Computed values

[r2SCAN] Ti2SnO6 (space group C2): mean electron mass = 1.87 m_e
[PET-OMAD-S (machine-learned potential)] WMoS4, ultrathin sheet, biaxially strained in plane by +2% (remark: without LO-TO splitting): top optical phonon = 441 cm-1
[r2SCAN] CoSbS (space group P213): calculated smallest direct gap = 1.029 eV; vs experimental value: CoSbS (Pbca): band gap 0.69 eV (thermal gap from high-temperature resistivity, Arrhenius fit of resistivity)
[PBEsol] KLiBi2O6 (space group R3): volume = 13.7 Å³/atom
[optB86b-vdW] Ge3C2 (space group Imm2), under 8 GPa: density of states within about 0.2 eV of the Fermi level = 0.134 states/eV per atom
[r2SCAN] Ca6AuSiN2 (space group Fm-3m): energy of formation = -0.82 eV/atom
[PBE] CsPbCl2Br (space group P4/mmm), -2.4% biaxial strain parallel to (100): volume = 38.1 Å³/atom
[HSE06] Mo2TiS3Se3, ultrathin sheet: calculated band gap = 0.00 eV
[r2SCAN] K3NaCo2F8 (space group P-3m1): largest spin moment on one atom = 2.690 μB
[revPBE] MgBe2P2 (space group P-3m1) (remark: without LO-TO splitting): top optical phonon = 511 cm-1
[PBEsol] TiRu3Al6 (space group Amm2), +1% biaxial strain parallel to (010): density of states within about 0.2 eV of the Fermi level = 0.427 states/eV per atom, energy relative to the unstrained cell = 2.710 meV/atom, mean in-plane stress, positive in tension = 3.008 GPa
[SevenNet-0+D3(BJ) (machine-learned potential)] ScGaAlInO6 (space group R3), uniaxial strain ∥ [0001]: -1.5%: lowest optical phonon at the zone centre (negative if imaginary) = 147.8 cm⁻¹